1. the reaction RuH(PF3)* → Ru(PF3)* + H* on Al-terminated RuAl(100): optB88-vdW//rev-vdW-DF2 (remark: this method puts whole depositions too far uphill) reaction energy for separately adsorbed reactants and products 0.34 eV